Simulation summary

crystal & space group & functional & isotropic Migdal–Eliashberg critical temperature [K] \\
\hline
Ti4CN3 & Pm-3m & isotropic Eliashberg theory in PBEsol & 3.6 \\
Heusler ScPd$_{2}$Al & Fm$\bar{3}$m, cubic & isotropic Eliashberg theory in PBEsol & 0.8 \\
La$_{6}$PbBi & Fm$\bar{3}$m, cubic & isotropic Eliashberg theory in PBEsol & 5.4 \\
TaH$_{2}$ & Fm$\bar{3}$m, cubic & isotropic Eliashberg theory in PBEsol & 4.6 \\